Simulation summary

Mg2Sc3Ni2, (110)-oriented film, roughly 11 angstroms thick, using the ordered phase's crystallographic axes, outermost magnesium atoms replaced by indium
functional: r2SCAN meta-GGA
mean density of states in a window of roughly ±0.2 eV centred on E_F: 0.796 states/eV per atom
electron spin polarization in an energy window around E_F: 5.44 %
largest on-site spin moment: 0.447 μB